Computed values

According to DFT-PBE, a (110)-oriented surface of Cs<sub>2</sub>TlFeF<sub>6</sub> [Fm-3m, cubic] (film thickness 13.3 Å) has a net magnetization of 0.50 μ_B/atom.

At the DFT-r2SCAN level, GaAlInH<sub>9</sub> [P3m1, trigonal] shows a D(E) averaged from about 0.4 eV below to about 0.4 eV above E<sub>F</sub> of 0.069 states/eV per atom.